Rh2P (space group Fm-3m), (111) surface, 15.8 Å film by DFT (PBEsol) -> work function φ 4.8 eV
1T-TiS2, neutral missing sulfur atom (VS), under +3% of biaxial strain in the (0001) plane, 27-atom cell, S-rich by MACE-MPA-0 (machine-learned potential) (remark: doubtful: it includes the strain energy of another functional's geometry) -> formation enthalpy 1.3 eV
Si3C2Sn (space group P3m1) by rev-vdW-DF2 (remark: doubtful: it includes the strain energy of another functional's geometry) -> E_form 0.6 eV atom⁻¹
Ta4LiNaK2O12 (space group Amm2) by DFT (PBE) (remark: doubtful: it includes the strain energy of another functional's geometry) -> E_form -2.8 eV atom⁻¹
WC-type TaC(11-20) (space group P-6m2), 6.0 Å film by DFT (PBE) (remark: doubtful: it includes the strain energy of another functional's geometry) -> E_surf 2.6 J m-2; vs experiment: TaC (phase not stated): mean surface energy 1.29 J/m² (1373 K)
Ta2O5 (space group Cmmm), nitrogen-on-oxygen substitution (NO) (site 3 of 3), 1 in 20 by DFT (r2SCAN) -> lattice parameter a 3.831 Å, lattice parameter b 13.12 Å, c lattice constant 3.862 Å, doped-site bond distance d_avg, averaged over the 2 nearest neighbours 1.951 Å, relative variation of the volume per atom 0.602 %
BiSbS3 (space group Cm), two-dimensional (2D) nanosheet, 1 layer by r²SCAN+D3(BJ) (remark: doubtful) -> CBM depth below vacuum 5.0 eV
SiMoN2H4 (space group Amm2), sheet, 2 layers by rev-vdW-DF2 -> thickness t measured between outermost atomic centres 7.827 Å, average interlayer distance d 4.591 Å
Mg6S4TeSe (space group P3) by DFT (PBE) (remark: doubtful: it includes the strain energy of another functional's geometry) -> E_form -1.3 eV atom⁻¹
SnInO3Br (space group Pmmm) by DFT (PBEsol) -> V/N 16 A^3/atom
ordered W0.25Mo0.75S2 (space group Pmm2), neutral missing molybdenum atom (VMo) (site 2 of 3), 24-atom cell by PBE+D3(BJ) (remark: doubtful: the moment doesn't fit the electron count, so bands are partly filled on this k-mesh) -> net spin magnetic moment per cell 1.811 μ_B, maximum local spin moment 0.245 μ_B
Ca2SbCl (space group P3m1) by DFT-LDA (remark: doubtful) -> orientationally averaged electronic relative permittivity εr,∞ 5.763, mean long-wavelength refractive index 2.401
Sb2Se2Te (space group R-3m), two-dimensional (2D) nanosheet, 3 layers by r²SCAN+D4 -> computed electronic band gap 0.5 eV
ordered Zr0.5Ti0.5N (space group C2/m) by DFT (PBEsol) -> mean density of states in a window of roughly ±0.4 eV centred on EF 0.407 states/eV per atom
NiCoGeSi (space group Pmc21) by DFT (r2SCAN) -> V/N 12 A^3/atom
cubic TiH2(110), 14.1 Å film by DFT (PBE) -> slab thickness d between the centres of the outermost atoms 12.61 Å, shortest interatomic distance 1.793 Å
ordered Sn0.2Si0.8 (space group R3m) by DFT (r2SCAN) -> computed width of the largest electronic gap close to EF 0.285 eV, computed ε(lowest unoccupied) − ε(highest occupied) 0.285 eV
rock-salt MgS, neutral interstitial copper (Cu_i), 32-atom cell by DFT (PBEsol) -> maximum atomic displacement in the host lattice 0.285 Å
ordered Ge0.5Si0.5O2(100) (space group Cmmm), 15.2 Å film by SCAN -> CBM depth below vacuum 4.9 eV
IrTiO4 (space group Cmmm), rhodium-on-iridium substitution (RhIr), 1 in 4 by DFT (r2SCAN) -> substitution energy -0.3 eV
ordered HgS0.5Se0.5 (space group P3m1), bismuth-on-sulfur substitution (BiS) (site 1 of 2), 1 in 8 by hybrid DFT (HSE06) (remark: doubtful) -> net spin magnetic moment per cell 1 μ_B, maximum local spin moment 0.209 μ_B
B2 RuAl (space group Pm-3m), (110) surface, 6.3 Å film by DFT (PBE) (remark: doubtful: it includes the strain energy of another functional's geometry) -> E_surf 2.2 J m-2
lonsdaleite-type Sn(0001), 3.8 Å film, hydrogen-capped by DFT (PBEsol) -> ionization potential 4.9 eV
ordered Al0.5Ga0.5P (space group P4/mmm), neutral phosphorus self-interstitial (P_i), 32-atom cell, from the pure elements by PET-OMAD-S (machine-learned potential) -> formation enthalpy 1.2 eV
Pt2Sn2Se3S5, two-dimensional (2D) nanosheet by HSEsol -> computed electronic band gap 1.6 eV
Al2Ni2CoTi (space group Amm2), neutral missing nickel atom (VNi) (next to 6 Al, 2 Co, 4 Ni and 2 Ti), 24-atom cell by DFT (PBEsol) -> average outward movement of the atoms coordinating the defect site -0.007 Å, maximum atomic displacement in the host lattice 0.078 Å
CrLiSSe(11-20) (space group R3m), 3.6 Å film by DFT (r2SCAN) -> maximum local spin moment 3.141 μ_B
zinc-blende ZnTe(110), 6.5 Å film by DFT (PBE) -> CBM depth below vacuum 3.6 eV; vs experiment: ZnTe (zincblende, F-43m): electron affinity 3.53 eV
Ag5CuSn2 (space group Pm), In substituting for Sn (site 2 of 2), 1 in 8 by PET-OMAD-S (machine-learned potential) -> substitution energy -0.1 eV
Al3PtCoRh (space group Immm) by DFT (r2SCAN) -> mean density of states in a window of roughly ±0.4 eV centred on EF 0.336 states/eV per atom
PtRbCsCl6 (space group F-43m) by PET-OMat-S (machine-learned potential) -> E_form -1.4 eV atom⁻¹
SnGeSi2O8 (space group Cmm2), neutral O vacancy (next to 1 Ge, 1 O, 1 Si and 1 Sn), 24-atom cell by DFT (PBEsol) -> average outward movement of the atoms coordinating the defect site -0.200 Å, maximum atomic displacement in the host lattice 0.730 Å